BaIrCu2 in R3m, 193Ir Mössbauer resonance by r2SCAN → Ir Mössbauer ΔEQ 3.93 mm/s, principal component of the electric field gradient at the iridium site 25.5 ×10²¹ V/m², ηQ(Ir) 0.00
KCdAu3(CN)6 in P312, 197Au Mössbauer spectrum by r2SCAN → Au Mössbauer ΔEQ -9.16 mm/s, principal component of the electric field gradient at the gold site -86.3 ×10²¹ V/m², ηQ(Au) 0.06
La4RuIr in C2/c, 193Ir Mössbauer spectrum by r2SCAN → Ir Mössbauer ΔEQ 1.39 mm/s, principal component of the electric field gradient at the iridium site 8.02 ×10²¹ V/m², ηQ(Ir) 0.90
IrSb3 in Im-3, 193Ir Mössbauer resonance by r2SCAN → Ir Mössbauer ΔEQ -0.56 mm/s, principal component of the electric field gradient at the iridium site -3.64 ×10²¹ V/m², ηQ(Ir) 0.00
Ba6IrAu3 in P21/c, 193Ir Mössbauer spectrum by r2SCAN → Ir Mössbauer ΔEQ -0.54 mm/s, principal component of the electric field gradient at the iridium site -3.44 ×10²¹ V/m², ηQ(Ir) 0.39
Sc3Ir2Au in P4/mmm, 197Au Mössbauer resonance by r2SCAN → Au Mössbauer ΔEQ 0.35 mm/s, principal component of the electric field gradient at the gold site 3.30 ×10²¹ V/m², ηQ(Au) 0.00
CuAuSi2 in P2/m, 197Au Mössbauer resonance by r2SCAN → Au Mössbauer ΔEQ 4.91 mm/s, principal component of the electric field gradient at the gold site 46.2 ×10²¹ V/m², ηQ(Au) 0.13
TaRh2Au in Pmmn, 197Au Mössbauer resonance by r2SCAN → Au Mössbauer ΔEQ 0.64 mm/s, principal component of the electric field gradient at the gold site 5.50 ×10²¹ V/m², ηQ(Au) 0.81